MoSiN2 (space group P3m1), on the lattice of MoAlN2 / DFT-r2SCAN / mean nearest-neighbour distance 1.843 Å / average of the 4 shortest interatomic distances from the Si site 1.782 Å